Within LAK on r2SCAN geometries, an O atom (neighbours Ga at 1.89 Å (which has 3 O), Zn at 1.99 Å (4 O), In at 2.16 Å (6 O), In at 2.39 Å (5 O); 3.27 Å from the defect) at an O vacancy (charge +1; the missing O was bonded to 1 In, 1 Ga and 1 Zn; nearest metals Ga at 1.7 Å, In at 2.2 Å, Zn at 3.0 Å, Zn at 3.4 Å and Zn at 3.8 Å) in low-density non-crystalline InGaZnO4 (mass density 5.24 g/cm³) (remark: not checked against measurements; a learned potential made the glass; this form is never the stable one in HSE06) is found to have an isotropic component of the ¹⁷O hyperfine tensor of -30.7 MHz, a ¹⁷O hyperfine tensor eigenvalue closest to zero of -20.2 MHz, a principal ¹⁷O hyperfine coupling constant of intermediate magnitude of -20.6 MHz and a principal value of A(¹⁷O) with the largest magnitude of -51.3 MHz.